According to hybrid DFT (HSE06), rhombohedral Pb4SSe2Te in R3m, #160 (at 2 GPa) (remark: without LO-TO splitting) has a highest optical phonon frequency at Γ of 209 cm-1.

At the hybrid DFT (HSE06) level, tetragonal Co2ZrGe2 in I4/mmm, #139 (ε_biax = +1.6% in the (110) plane, all other strains zero) (remark: without LO-TO splitting) shows a highest optical phonon frequency at Γ of 333 cm-1.

According to TM, cubic Zr6AuGa in Pm-3, #200 has an enthalpy of formation of -0.36 eV atom⁻¹.

At the SevenNet-l3i5+D3(BJ) (machine-learned potential) level, monoclinic BiSbAlS4Cl in Cm, #8 shows a modulus of rigidity (Hill average) of 22.82 GPa, a Hill Young's modulus EH of 57.39 GPa, a Poisson's ratio (Voigt–Reuss–Hill average) of 0.258, a polycrystalline longitudinal sound velocity of 3.714 km s⁻¹, a transverse elastic wave velocity in the polycrystal of 2.122 km s⁻¹ and a Debye temperature from elastic constants of 253.0 K.